Computed values

| crystal | space group | method | density of states within about 0.4 eV of the Fermi energy [states/eV per atom] |
|---|---|---|---|
| ordered GaP$_{0.25}$As$_{0.5}$Sb$_{0.25}$ | R3m, rhombohedral | PBEsol | 0.042 |